Simulation summary

## Ge3Si2C (I-4m2)
LDA results
D(E) averaged from about 0.2 eV below to about 0.2 eV above EF: 0.048 states/eV per atom
arithmetic mean of the Voigt and Reuss shear moduli: 74.00 GPa
E_VRH: 180.3 GPa
elastic constant C11: 208.4 GPa
elastic constant C12: 40.23 GPa
elastic constant C13: 67.50 GPa

## Nb4Rh (R-3m), neutral point defect V_Nb (next to 5 Nb and 3 Rh), periodic cell with 35 atoms
HSE06 results
D(E) averaged from about 0.4 eV below to about 0.4 eV above EF: 0.668 states/eV per atom

## Ba2Ag2Al2Ga3Sn (C2)
BEEF-vdW results
remark: doubtful: it includes the strain energy of another functional's geometry
ΔE_mix vs. Imm2 BaAgAlGa2 and Imm2 BaAgAlSn2: -11.11 meV atom⁻¹

## NaIBr2 (P63/mmc), (11-20) surface, 6.9 Å film
PET-OMat-S (machine-learned potential) results
E_surf: 0.07 J m-2

## Mn3Pt (Pm-3m), point defect Ru_Mn, 16.7% Ru-doped
r2SCAN results
D(E) averaged from about 0.4 eV below to about 0.4 eV above EF: 0.831 states/eV per atom
spin polarization P close to the Fermi level: 21.46 %
largest atomic spin magnetic moment: 3.602 μ_B

## Sc2Ni2Zn, (010) surface slab, slab thickness of about 8 Å, indexed in the ordered cell, Ni atoms nearest the surface replaced with Co
r2SCAN results
D(E) averaged from about 0.2 eV below to about 0.2 eV above EF: 0.689 states/eV per atom

## ZrTaC2 (Pmmn), (010) surface, 4.6 Å film
PBEsol results
D(E) averaged from about 0.2 eV below to about 0.2 eV above EF: 0.402 states/eV per atom

## TiFe4Au (F-43m), neutral point defect Ti_Au, periodic cell with 24 atoms
PBEsol results
remark: doubtful
average outward relaxation of the first-neighbor shell around the defect: -0.015 Å
maximum host-atom displacement Δr_max: 0.038 Å